Simulation summary

Hf3ZrTi4As4 (Amm2) was studied in DFT-r2SCAN, where its average distance between Hf and its 5 nearest neighbours equals 2.764 angstrom. HfZrTi2As2 (Cmcm) was studied in DFT-r2SCAN, where its average distance between Hf and its 5 nearest neighbours equals 2.771 angstrom. HfTi3Ta4Si4 (Amm2) was studied in DFT-r2SCAN, where its average distance between Hf and its 5 nearest neighbours equals 2.709 angstrom.